An O atom (bonded to 1 In and 2 Ga at 1.83 to 2.06 Å) in low-density amorphous InGaZnO₄ (5.24 g/cm³) (quenched, defect-free, sample ID 2) was studied in r2SCAN (remark: such values missed their lab check; a learned potential made the glass), where its quadrupole coupling C_Q of ¹⁷O equals 4.87 MHz and its field-gradient asymmetry η equals 0.41.